{"formula": "MgAlInSiO6", "sg": "R3", "xc": "HSE06 hybrid DFT", "computed minimum vertical band gap [eV]": 5.603, "hole effective mass (harmonic mean over directions) [m₀]": 1.995}
{"formula": "orthorhombic Pb2HgSSe2", "sg": "No. 36", "xc": "SCAN0", "computed minimum vertical band gap [eV]": 2.768}
{"formula": "monoclinic SnGeSSe", "sg": "No. 6", "case": "+2.25% [100]/[001] shear strain", "xc": "HSE06 hybrid DFT", "computed minimum vertical band gap [eV]": 0.989, "hole effective mass (harmonic mean over directions) [m₀]": 0.719}
{"formula": "monoclinic Ag2CdSiS2Se2", "sg": "No. 5", "case": "+1.6% [010] uniaxial strain, lateral dimensions fixed", "xc": "r2SCAN+D3(BJ)", "computed minimum vertical band gap [eV]": 1.156}
{"formula": "tetragonal Rb2GeClBr5", "sg": "No. 107", "case": "at the lattice parameters of Cs2GeClBr5", "xc": "HSE06 hybrid DFT", "computed minimum vertical band gap [eV]": 2.288}
{"formula": "triclinic In2GaBNP3", "sg": "No. 1", "xc": "HSE06 hybrid DFT", "computed minimum vertical band gap [eV]": 0.779}
{"formula": "rhombohedral yttrium indium aluminum nitride YIn3AlN5", "sg": "No. 160", "xc": "HISS", "computed minimum vertical band gap [eV]": 2.022, "hole effective mass (harmonic mean over directions) [m₀]": 0.572}
{"formula": "trigonal barium zinc oxide", "sg": "No. 152", "case": "[0001] axis strained uniaxially by +1%", "xc": "WC", "computed minimum vertical band gap [eV]": 2.456}